diamond (carbon), complex formed by boron on a lattice site and oxygen on a lattice site (B_C–O_C), charge -2, spin 1/2, about C1 symmetry, nucleus: C with 3 C at 1.47 to 1.49 Å, with the most spin | r2SCAN on HSE06 geometries (remark: in a test radical the isotropic part was over 25% off the all-electron value) | isotropic ¹³C hyperfine coupling a: 223 MHz | axial ¹³C hyperfine coupling b (A∥ = a + 2b): 70.3 MHz